Simulation summary

LiY2AuO2Te2 [P-4m2] | DFT (r2SCAN) | average volume per atom 19.8 A^3/atom